DFT results

Crystal, System, Theory, Remark, "Passivation reaction energy at the midgap Fermi level of amorphous HfO2, chemical potential set by H2 molecules (negative if exothermic) [eV]"
V_O with 2 added H near the a-HfO2/a-SiO2 interface, 0.8 Å from interface 1 on the amorphous SiO2 side, r2SCAN, one site in one model; not checked against measurements, 0.40